DFT results

| Compound | Space group | System | Functional | Lattice constant a [Å] | Lattice constant b [Å] | Lattice constant c [Å] | Mean distance from the doped site to its 4 nearest neighbours [Å] | Change in volume per atom [%] |
|---|---|---|---|---|---|---|---|---|
| Ga2AlP2As | Pmm2, #25 | In replacing Al (In_Al) (next to 2 As and 2 P), 1 in 4 | DFT-r2SCAN | 3.935 | 3.932 | 16.70 | 2.552 | 1.881 |